First-principles data

| compound | symmetry | system | functional | remark | result |
|---|---|---|---|---|---|
| diamond cubic Si | - | Fe_Si center, charge -1, spin 5/2, about Td symmetry, nucleus: Si with 4 Si at 2.35 to 2.36 Å, 5.94 Å from the atom with the most spin, mean of 12 alike | PBEsol on HSE06 geometries | not a gapped ground state in this method | net spin on the atom (in its Voronoi cell) 0.023 electrons |
| H2S adsorbed on bare RuO2(110) | - | coverage 0.85 per nm², intact | RPBE | the slab's magnetism is unchecked; at best metastable, as a reacted form is lower in r2SCAN+rVV10 | shortest bond from adsorbate S to surface Ru 2.50 Å |
| Ga–Sc co-doped polar o-phase ZrO2 (Pca2_1) with Ga on 3.12% and Sc on 3.12% of cation sites, compensated by vacancies on 1.56% of O sites | - | stress-free, one Zr30GaScO63 SQS, homogeneous ferroelectric reversal, oxygen shifting across the cation planes via the Pbcm phase | PBEsol | the same calculation in r2SCAN+rVV10 missed its lab check; real films switch at far lower fields | intrinsic coercive field from the path's steepest slope (forward) 13.8 MV/cm; intrinsic coercive field from the path's steepest slope (backward) 13.7 MV/cm |
| clean GaN(10-10) slab | - | C atom (in C2H6N; bonded to 3 H and N; one of 2 alike) of the adsorbed product of the step Hf(NMe2)4 → Hf(NMe2)3* + NMe2*, adsorbed at a surface density of 1.01 × 10¹⁴ per cm² | HSE06 ΔSCF on r2SCAN+rVV10 geometries | its lab check passed, but had no case like this; the product may have lower forms | core-level C 1s binding energy (from the vacuum level of the adsorbate-free surface, calibrated to one measured line) 290.31 eV |
| O on N's site in a stack of amorphous Ta2O5 between TiN(001) electrodes | - | in the electrode's outer plane at interface 1, at a site bonded to 1 Ta + 5 Ti, 8.6×10¹³ per cm² | r2SCAN | one site in one model | length of the O atom's shortest bond, to Ta 2.15 Å; Bader charge of the O atom -1.44 e |
| a-HfO2 | - | one Ne atom, at the saddle point of the hop through one cell's limiting aperture, a ring window of 4 Hf and 4 O atoms, centered 1.47 Å from the closest atom of the undeformed glass, nearest contact Ne–O 2.12 Å | r2SCAN+rVV10 | a learned potential made the glass; bonds of the glass change | Bader charge of Ne -0.06 e; largest displacement of an atom of the glass 0.72 Å; strain energy of the glass 1.23 eV |
| elementary step cyclo[CH2CH2CH2CH2CH2CH2CH2CH]* → cyclo[CH2CH2CH2CH2CH2CH2CHCH]* + H* on the Rh(111) surface | - | - | r2SCAN+rVV10//rev-vdW-DF2 | the same calculation in rev-vdW-DF2 missed its lab check; the slab's lower magnetic state isn't used | activation barrier from the adsorbed reactant 0.37 eV |
| bare W(110) | - | reaction Mo(NMe2)4 → Mo(NMe2)3* + NMe2* (Mo(NMe2)4 = tetrakis(dimethylamido)molybdenum) at a full inhibitor layer of aniline (bound by aniline → C6H6N* + ½ H2; 2.0 per nm²), 1.48 nm² cell, gas at 10 Pa | transition-state theory on rev-vdW-DF2//r2SCAN+rVV10 | not checked against measurements; a product has no bond to the surface, and might desorb; its electronic state is in doubt; the product can fall back, so it assumes a further step that takes 1 s; with estimated vibrations | log10 of the net rate per site in s⁻¹, ignoring competing reactions (150 °C) -21.9; log10 of the net rate per site in s⁻¹, ignoring competing reactions (250 °C) -20.1; log10 of the net rate per site in s⁻¹, ignoring competing reactions (350 °C) -19.7 |
| α-cristobalite SiO2(101) with 4.9 single silanols per nm² | - | band of the bend of CH bonded to two C and Ru (mixed with the C-C stretch of CH bonded to two C and Ru; the 3rd highest in wavenumber of 5 such; 2 modes per cell) at the reacting site after the step O-H* + RuCp2 → O-Ru(C5H5)* + CpH, 1.6 nm² cell | r2SCAN+rVV10 | the product may have lower forms | share of the named motion in the band 80 % |
| bare amorphous InGaZnO4 | - | surface O atom (bonded to Ga, and to C of the adsorbate; 0.2 Å below the adsorbate-free surface's top heavy atom) beside intact adsorbed CF2, coverage 0.86 per nm² | r2SCAN on r2SCAN+rVV10 geometries | one small patch, and a learned potential made the glass; at best metastable, as a reacted form is lower; a bond of the surface opens | Bader charge of O (ground state) -1.21 e; Bader charge of O (with the core hole, counting its charge) -0.70 e |
| AsGeSe | Pnna | N_Se center | DD-RSH-CAM | this method missed its lab check on levels | emission width at 300 K (electron capture at charge 0) 0.37 eV |
| fragmentation of adsorbed CHCC into CH and C2 adspecies on Si-terminated CoSi2(111) | - | - | RPBE//rev-vdW-DF2 | - | activation barrier from the adsorbed reactant 1.28 eV |
| the reaction SiBrCl* → SiBr* + Cl* on Si-terminated C54-TiSi2(111) | - | - | harmonic transition-state theory on r2SCAN+rVV10//rev-vdW-DF2 | the same calculation in rev-vdW-DF2 missed its lab check on barriers; the saddle has no imaginary mode on a rigid slab; the surface itself rearranges | log10 of the forward rate constant in s⁻¹ (200 °C) 5.8; log10 of the forward rate constant in s⁻¹ (300 °C) 7.0; log10 of the forward rate constant in s⁻¹ (400 °C) 7.8; log10 of the backward rate constant in s⁻¹ (300 °C, per site at unit coverages) 8.3 |
| isolated slab with 8 metal-atom layers built from bulk ferroelectric Pca21 Hf0.5Zr0.5O2 in the (001) orientation | - | after uptake of 2 H2O on each of the two surfaces of a 26 Å² cell, polar axis [001], Hf and Zr occupying alternate planes, face polarity assigned from the original cut | r2SCAN+rVV10 | not checked against measurements; the film left that phase as it relaxed, and what it became depends on the search | effective coordination number in cation layer 7 (counted from the polarization's positive face) 6.7; effective coordination number in cation layer 8 (counted from the polarization's positive face) 6.7 |
| LiSe2Zr | P-3m1 | r2SCAN lattice parameters and atomic positions | PBEsol + Boltzmann transport with a constant mean free path | the same calculation in r2SCAN missed its lab check; the lattice has imaginary phonons at 295 K in one or more functionals; so anisotropic that a polycrystal's value can lie far from the mean | apparent carrier density from the size of the mean Hall coefficient at 295 K 2.65 ×10²² cm⁻³; Hall mobility at 295 K per nm of mean free path 1.35 cm²/(V s) |
| polar orthorhombic (Pca21) ZrO2 with Y on 12.5% of the cation sites and Ta on 12.5% of the cation sites | - | stress-free, one quasi-random Zr24Y4Ta4O64 cell, uniform polarization reversal with oxygen crossing the cation planes, through Pbcm | LDA | the same calculation in r2SCAN+rVV10 missed its lab check; real films switch at far lower fields | intrinsic coercive field from the path's steepest slope (forward) 15.0 MV/cm; intrinsic coercive field from the path's steepest slope (backward) 16.4 MV/cm |